Crystal; Space group; System; measured; Functional; Remark; Result
Ti3V2P3; P63/mcm; -; -; r2SCAN; -; volume 13.5 Å³/atom
SrNi2Si2N; I4/mmm; -; -; r2SCAN; -; "reflectance (450 nm) 30 %; reflectance (550 nm) 35 %; reflectance (633 nm) 38 %; reflectance (650 nm) 41 %"
NaTl2SbO6; R3; -; -; r2SCAN shifted to the HSE06 gap; -; "calculated onset above band gap 0.64 eV; onset of direct absorption at 10 per μm 2.96 eV; direct absorption at 589 nm 0.34 per μm; efficiency of an ideal solar cell 0.5 μm thick by direct absorption 13.9 %"
La3Mg4Ir4; Immm; -; -; r2SCAN; -; "states at the Fermi level per eV per atom of its element (La 5d) 0.52; states at the Fermi level per eV per atom of its element (La 4f) 0.057; states at the Fermi level per eV per atom of its element (Ir 5d) 0.25"
Zn7Ga; Fm-3m; -; -; r2SCAN; -; "states at the Fermi level per eV per atom of its element (Zn 3d) 0.010; states at the Fermi level per eV per atom of its element (Ga 4s) 0.089; states at the Fermi level per eV per atom of its element (Ga 4p) 0.38"
NaSmP4O12; P21/c; -; -; r2SCAN; -; "nearest neighbours (P–O) 1.48 Å; nearest neighbours (Na–O) 2.36 Å; nearest neighbours (Sm–O) 2.36 Å"
Pd2Cu6Ge; C2/m; -; -; r2SCAN; -; mean interband ε2 from 800 to 2500 nm 40
Ti6CoIn2; P-62m; -; -; r2SCAN; -; largest spin moment within a sphere 0.87 μB
KLiTiSe3; C2/c; -; -; r2SCAN+rVV10 shifted to the HSE06 gap; -; "refractive index at 589 nm (at 43° from a) 2.38; refractive index at 589 nm (along b) 3.23; refractive index at 589 nm (at 30° from c) 3.69"
Sr3PtAu; P21/c; -; -; r2SCAN; -; states at Fermi level with spin-orbit coupling 0.55 per eV per atom
Cs2HgSe2; Pbam; -; -; r2SCAN+rVV10; -; "shear modulus 6.7 GPa; Young's modulus 17.7 GPa; Poisson ratio 0.31; density 5.19 g/cm³; hydrostatic bulk modulus 15.9 GPa; universal anisotropy index 0.57"
Sc6FeGe2; P-62m; -; -; r2SCAN; metallic, and in good metals electrons carry most of the heat; "bulk over shear modulus 1.55; longitudinal sound speed 5.89 km/s; transverse sound speed 3.47 km/s; mean sound speed 3.84 km/s; Debye temperature 419 K; minimum lattice thermal conductivity 0.96 W/(m K)"
Y2Pd2Cu; Immm; -; -; r2SCAN; -; states at the Fermi level 0.49 per eV per atom
InBr; I41/amd; -; InBr (Cmcm): electronic permittivity = 6.5; r2SCAN+rVV10 shifted to the HSE06 gap; -; "refractive index at long wavelengths 2.70; electronic permittivity 7.31; refractive index at 589 nm 3.23; birefringence at long wavelengths 0.021; birefringence at 589 nm 0.170; onset of direct absorption at 1 per μm 1.86 eV"
Y2InSn3; Cmmm; 119Sn nuclear gamma resonance (NGR) spectrum; -; r2SCAN; -; mean isomer shift against CaSnO3 or SnO2 2.20 mm/s
Sc5Ge4; Pnma; -; -; r2SCAN; -; density 4.80 g/cm³